We ran PET-MAD-S 1.6 (machine-learned potential) on the tetragonal AgAuBaGe<sub>2</sub>(100) surface [I-4m2, #119] (6.9 Å film) and found that its γ<sub>surf</sub> is 0.78 J/m^2. When the monoclinic Na<sub>3</sub>SbCo<sub>2</sub>O<sub>6</sub>(010) surface [C2/m, #12] (13.6 Å film) is calculated with PBEsol+DMFT, the largest paramagnetic-state d-shell local moment at long times is 2.883 Bohr magnetons and the max. instantaneous d moment is 2.904 Bohr magnetons. We ran PET-OMAD-S (machine-learned potential) on orthorhombic Ta<sub>2</sub>Zr<sub>2</sub>Mg<sub>5</sub> [Immm, #71] and found that its compression modulus is 60 GPa. We ran r²SCAN on In replacing Sn (site 5 of 5) in trigonal Sn<sub>5</sub>S<sub>9</sub>Se [P3m1, #156] (1 in 15) (remark: doubtful: it includes the strain energy of another functional's geometry) and found that its substitution energy is 0.74 eV. We ran PBEsol+SOC on a (101)-oriented film of PdNb (about 9 Å thick ({111} on the underlying cubic axes)) and found that its work function Φ is 4.75 eV. When the rhombohedral AuFeSr<sub>2</sub>O<sub>6</sub>(11-20) surface [R-3, #148] (5.6 Å film) is calculated with GGA-PBEsol (remark: not the ground state), the maximum spin magnetic moment on a single atom is 2.089 Bohr magnetons. When the hexagonal AlIn<sub>3</sub>O<sub>6</sub>(11-20) surface [P-6m2, #187] (6.8 Å film) is calculated with DFT-LDA, the E<sub>vac</sub> − E<sub>VBM</sub> is 6.33 eV. We ran PBEsol+DMFT on Se replacing I in trigonal VZrI<sub>6</sub> [P-31m, #162] (1 in 18) (remark: not the ground state) and found that its largest paramagnetic-state d-shell local moment at long times is 3.035 Bohr magnetons and its max. instantaneous d moment is 3.186 Bohr magnetons.